With r²SCAN+rVV10, we obtain for one He atom in SnO2 (amorphous) (at rest in the deepest energy well of a single cell, centered 2.34 Å from the closest atom of the undisturbed matrix, with a closest contact of 2.39 Å between He and O) (remark: a learned potential made the glass) a harmonic wavenumber of the guest with the glass held still (highest mode) of 390 cm-1, a harmonic wavenumber of the guest with the glass held still (2nd highest mode) of 340 cm-1 and a harmonic wavenumber of the guest with the glass held still (3rd highest mode) of 280 cm-1.

With r2SCAN, we obtain for an H atom (of a hydroxyl; nearest O at 0.965 and 2.83 Å; its O has Zn at 2.14 Å (which has 4 O), In at 2.22 Å (6 O), Zn at 2.23 Å (5 O)) at interstitial H (charge -1; as a hydroxyl; nearest metals Ga at 2.6 Å, In at 2.7 Å, In at 2.7 Å, Zn at 2.8 Å and Zn at 2.8 Å) in a-InGaZnO (In:Ga:Zn = 3:1:2) (remark: such values missed their lab check, which had only other elements; a learned potential made the glass; metals trap two of the electrons, and in HSE06 such forms are almost never as stable as charge +1; includes a lasting rearrangement of the glass) a quadrupole coupling C_Q of ²H of 0.300 MHz and a field-gradient asymmetry η of 0.02.

With PBEsol, we obtain for O_i at the asymmetric Σ27 GB of fcc Ir, (1 -4 1)/(-11 -4 5), θ = 35.4° (ML-potential energy ranking 40 of 123 (1 = lowest energy), solute loading 1.06 atoms per nm²) (remark: not checked against measurements; the solute changed the boundary's structure) a segregation energy from its most stable site in bulk Ir (negative if bound) of -1.31 eV.

With LAK on r²SCAN geometries, we obtain for a Zn atom (bonded to 4 O and 1 H; to 4 O without the defect; 2.12 Å from the defect) at an O vacancy with one H 2.7 Å away (charge -1; as H on metal; the missing O was bonded to 4 Zn; the metals nearest to the vacant site are Zn at 1.6 Å, Zn at 1.7 Å, Zn at 1.7 Å, Zn at 2.8 Å and Zn at 3.1 Å) in In-Zn-O in the amorphous phase (In:Zn at. ratio 1:5) (remark: such values missed their lab check; a learned potential made the glass; metals trap two of the electrons, and in HSE06 such forms are almost never as stable as charge +1) a quadrupole coupling C_Q of ⁶⁷Zn of 29.4 MHz.

With DD-PBE0 on HSE06 geometries, we obtain for Ru on Al's site in wurtzite AlN (P63mc) (charge 0, spin 1/2, about C1 symmetry, nucleus: Al with 4 N at 1.88 to 1.89 Å, 3.15 Å from the atom with the most spin) (remark: the isotropic part lacks core polarization) an isotropic ²⁷Al hyperfine coupling a of 15.9 MHz and an axial ²⁷Al hyperfine coupling b (A∥ = a + 2b) of 0.99 MHz.

Calculations on an O atom (bonded to 2 Ga and 1 Zn; 3.40 Å from the defect) at interstitial H (charge +1; as a hydroxyl; nearest metals Zn at 2.4 Å, Ga at 2.4 Å, Ga at 2.6 Å, Zn at 2.6 Å and Ga at 2.8 Å) in Ga-Zn-O in the amorphous phase (Ga:Zn at. ratio 2:1) with r2SCAN (remark: such values missed their lab check; a learned potential made the glass; includes a lasting rearrangement of the glass) yield a quadrupole coupling C_Q of ¹⁷O of 5.02 MHz and a field-gradient asymmetry η of 0.54.

Calculations on one impact of a neutral 50 eV Ar atom on bare Si0.5Ge0.5(100), with buckled dimers (p(2×2)) (incident along the normal, aimed at a point 0.1 Å from the highest Si atom, on a line that passes 0.10 Å from Si 0.9 Å below the top and 1.97 Å from Ge 3.1 Å below the top, slab at 0 K, depths below the host's highest atom, negative above it) with r²SCAN molecular dynamics (remark: one trajectory, not a mean) yield a distance from the projectile to its nearest atom (at 0.8 fs) of 3.87 Å, a distance from the projectile to its nearest atom (at 5 fs) of 3.29 Å, a distance from the projectile to its nearest atom (at 9.2 fs) of 2.64 Å, a distance from the projectile to its nearest atom (at 13.4 fs) of 2.00 Å, a distance from the projectile to its nearest atom (at 17.9 fs) of 1.42 Å and a distance from the projectile to its nearest atom (at 20.1 fs) of 1.33 Å.

With HISS, we obtain for substitutional Zn on an Al site near the amorphous Al2O3/amorphous In3GaZn2O8 interface (site in the amorphous Al2O3 film, 1.3 Å off interface 1, CN = 4 (O)) (remark: one site in one model; a metastable level in HSE06; the same calculation in HSE06 missed its lab check) a transition level above valence band of amorphous In3GaZn2O8 (0/-1) of 1.29 eV.

With G0W0@ωB97X-D3(BJ)//ωB97X-D3(BJ), we obtain for gaseous GeMe2Et (name: ethyldimethylgermanium) (remark: not checked against measurements) a binding energy of occupied level 1 (counted from the highest, with levels of like energy grouped) of 7.4 eV, a binding energy of occupied level 2 (counted from the highest, with levels of like energy grouped) of 10.0 eV, a binding energy of occupied level 3 (counted from the highest, with levels of like energy grouped) of 10.3 eV, a binding energy of occupied level 4 (counted from the highest, with levels of like energy grouped) of 10.7 eV, a binding energy of occupied level 5 (counted from the highest, with levels of like energy grouped) of 12.6 eV and a binding energy of occupied level 6 (counted from the highest, with levels of like energy grouped) of 13.0 eV.

With PBEsol ΔSCF on r²SCAN+rVV10 geometries, we obtain for an O atom (bonded to 2 Si of the surface; one of 2 alike) of reacted RuO4 (split into O2Ru (on Si) and 2 × O (on Si)) on fluorine-passivated Si(100)-2×1 surface with a single F on every dimer atom (adsorption density 0.85 nm⁻²) (remark: its lab check passed, but had no case like this; other products may be lower) a core-level O 1s binding energy (from the vacuum level of the adsorbate-free surface, calibrated to one measured line) of 537.76 eV.

With HSE06, we obtain for H_i in a-InGaSnZnO (In:Ga:Sn:Zn = 2:1:1:2) (average over 3 sites with 2 Zn around the site) (remark: a learned potential made the glass; not checked against measurements; in r2SCAN it would probably ionise first at some sites) a lowest single-hop barrier (charge -1, H moves among the metals) of 0.92 eV.

With rev-vdW-DF2, we obtain for an ordered monolayer of the sulfonic acid C8H18O3S (R-SO3H → RSO3* + H*, R = octyl, H* on a surface anion) on clean MgO(100) surface (remark: this kind of calculation missed its lab check) a packing density with the lowest energy per molecule (out of 3.25, 3.79 and 4.55) of 3.25 molecules/nm².